1. triclinic SnAg2BaTe3Se (P1, no. 1): DFT-PBEsol enthalpy of formation -0.56 eV per atom
2. cubic BiCuCa (F-43m, no. 216): DFT (r2SCAN) (remark: doubtful: it includes the strain energy of another functional's geometry) enthalpy of formation -0.56 eV per atom
3. orthorhombic ordered Zr3Mo0.5W1.5 (Amm2, no. 38): PET-MAD-S 1.6 (machine-learned potential) enthalpy of formation 0.17 eV per atom
4. tetragonal SnAgBaNaS4 (I-4, no. 82): hybrid DFT (HSE06) (remark: doubtful: it includes the strain energy of another functional's geometry) enthalpy of formation -1.11 eV per atom
5. rhombohedral Hf5Sc3N8 (R-3m, no. 166): SevenNet-0 (machine-learned potential) enthalpy of formation -1.91 eV per atom
6. monoclinic SnHf3Se6Te2 (Cm, no. 8): OFR2 (remark: doubtful: it includes the strain energy of another functional's geometry) enthalpy of formation -1.04 eV per atom
7. Mg3BeGe4P8 (C2): DFT (r2SCAN) enthalpy of formation -0.34 eV per atom
8. monoclinic Ca4Mg2As2BiSb (Cm, no. 8): hybrid DFT (HSE06) enthalpy of formation -1.06 eV per atom